{"compound": "B4P3N", "space_group": "#8", "method": "GFN1-xTB (tight binding)", "V/N [Å³/atom]": 10.4}